Calculated properties

Compound  Space group  Case  Functional  Result
MnPt7 intermetallic  Cmmm, #65  (001) biaxial strain, ε = +1.5%  PBEsol  longest distance from Pt to its first shell of neighbours 2.884 Å; strain normal to the (001) plane -1.966 %
W5Ag3 intermetallic  C2/m, #12  -  EAM (force field)  lowest optical phonon at the zone centre (negative if imaginary) 91.02 cm⁻¹